Computed values

Within r²SCAN, orthorhombic BaGa4O7 (Pmn21) is found to have a stiffness coefficient c44 of 30.3 GPa, a stiffness coefficient c55 of 33.6 GPa and a stiffness coefficient c66 of 18.7 GPa.
Within r²SCAN, HfZn22 (Fd-3m) is found to have a stiffness coefficient c11 of 159 GPa, a stiffness coefficient c12 of 66.9 GPa and a stiffness coefficient c44 of 57.6 GPa.